Computed values

Crystal; Case; Method; Remark; Result
decomposition step of surface-bound cyclic CH(O)CH2CHCHCHCH2CH2CH to cyclic CH2CH2CHCHCH2CHCHCH plus adsorbed O on Cu(111); -; r²SCAN+rVV10//rev-vdW-DF2; not checked against measurements; reaction energy for separately adsorbed reactants and products -0.06 eV
RuO3(ads) → RuO2(ads) + O(ads) on the Ru(0001) surface; -; RPBE//rev-vdW-DF2; this method puts whole depositions too far uphill; reaction energy for separately adsorbed reactants and products -0.40 eV
organosilicate glass (SiCOH) with two methyl groups to three Si (modelled as Si27C18O45H54); reaction Si-O + HBr → Si-Br + H-O of one molecule with one Si-O bond, at one 1.61 Å bond picked as typical, with the attacked Si bonded to 4 O, and the leaving O to 2 Si at an angle of 145° to the bond; PBE0-D3(BJ) on r²SCAN+rVV10 geometries; "the same calculation in r2SCAN+rVV10 missed its lab check on reaction energies; the glass is a bond-switching model"; energy change on reaction, starting from the free gas and the gas-free glass (negative when favoured) 0.55 eV
the reaction MoO(NH)(OH)Cl2* → MoO(NH)(OH)Cl* + Cl* on Mo/N-terminated β-Mo2N(001); -; RPBE//rev-vdW-DF2; this method puts whole depositions too far uphill; reaction energy for separately adsorbed reactants and products -0.70 eV
MoO2Br2* + SiCl3* -> MoO2Br* + SiBrCl3* on Si-terminated tetragonal MoSi2 (112); -; RPBE//rev-vdW-DF2; "this method puts whole depositions too far uphill; the surface itself rearranges"; reaction energy for separately adsorbed reactants and products 0.09 eV
bare W(110); "reaction Hf(NMe2)4 → Hf(NMe2)3* + NMe2* (Hf(NMe2)4 = tetrakis(dimethylamido)hafnium) at a full inhibitor layer of chlorotrimethylsilane (bound by SiMe3Cl → SiC3H9* + Cl*; 2.0 per nm²), 1.48 nm² cell"; rev-vdW-DF2//r²SCAN+rVV10; "not checked against measurements; a product has no bond to the surface, and might desorb; the inhibitors move aside, over an unknown barrier"; E(adsorbed products) − E(separated reactants) -0.93 eV
non-crystalline Al2O3 with 7.2 surface OH groups per square nanometer; "reaction Ru(tmm)(CO)3 → Ru(tmm)(CO)2* + CO (Ru(tmm)(CO)3 = tricarbonyl(trimethylenemethane)ruthenium) at a full inhibitor layer of acetylacetone (enol) (bound by Hacac + OH* → C5H7O2* + H2O; 3.6 per nm²), supercell area of 1.11 nm²"; optB88-vdW//r²SCAN+rVV10; "not checked against measurements; a surface atom is drawn up, over an unknown barrier; one patch of a glass that a learned potential made; the slab has a lower form"; "E(adsorbed products) − E(separated reactants) 1.37 eV; ΔE, separated reactants → separated products 1.41 eV"
TiO2 (amorphous); reaction Ti-O + NH3 → Ti-NH2 + H-O of one molecule with one Ti-O bond, lowest located in a site search for this bond type; r²SCAN on r²SCAN+rVV10 geometries; "the same calculation in r2SCAN+rVV10 missed its lab check on reaction energies; a learned potential made the glass; the search is unsure in glasses with a metal; the attacked bond doesn't fully break"; energy change on reaction, starting from the free gas and the gas-free glass (negative when favoured) -0.02 eV